hydroxyl-covered (0001) face of alpha-Al2O3 bearing 15.3 bridged OH groups per square nanometre, surface Al atom (bonded to 5 O; 1.4 Å below the adsorbate-free surface's top heavy atom; one of 2 alike) beside reacted TaBr5 (turned into Br5HOTa (with OH from the slab, with no bond to the surface)), 0.73 nm⁻² coverage; PBEsol ΔSCF on r²SCAN+rVV10 geometries (remark: its lab check passed, but had no case like this; other products may be lower); ΔBE(Al 2p3/2) vs. the substrate peak: 0.42 eV